Computed values

A complex of Ti at the Zr position and Si at the Zr position (Ti(Zr)–Si(Zr)) in monoclinic ZrO₂ (P2₁/c, No. 14) (charge +1, spin 1/2, about C1 symmetry, nucleus: Zr with 7 O at 2.04 to 2.28 Å, 2.18 Å from the atom with the most spin) was studied in DD-PBE0 on HSE06 geometries (remark: a lower, rearranged state exists; the isotropic part lacks core polarization), where its b(⁹¹Zr) (axial hf coupling, A∥ = a + 2b) equals -0.95 MHz. Within DD-PBE0 on HSE06 geometries, a complex of a Zr vacancy defect and W at the Hf position (Vac(Zr)–W(Hf)) in hafnium zirconium oxide HfZrO₄ (Pc, No. 7) (polar orthorhombic phase, Hf and Zr in alternate (001) planes, charge -3, spin 1/2, about C1 symmetry, nucleus: Zr with 7 O at 2.03 to 2.26 Å, 3.75 Å from the atom with the most spin) (remark: hardly checked against measurements for such a metal; the isotropic part lacks core polarization) is found to have a b(⁹¹Zr) (axial hf coupling, A∥ = a + 2b) of -0.89 MHz. Within r2SCAN on HSE06 geometries, a complex of interstitial H and an O vacancy defect (Hᵢ–Vac(O)) in zircon-type ZrSiO₄ (charge 0, spin 1/2, about Cs symmetry, nucleus: Zr with 7 O at 2.09 to 2.30 Å and 1 H at 2.36 Å, 3.76 Å from the atom with the most spin) (remark: hardly checked against measurements for such a metal; this charge is never the stable one; the orbital term is left out, and may be large; the isotropic part lacks core polarization; in a test radical the isotropic part was over 25% off the all-electron value) is found to have a b(⁹¹Zr) (axial hf coupling, A∥ = a + 2b) of 7.33 MHz.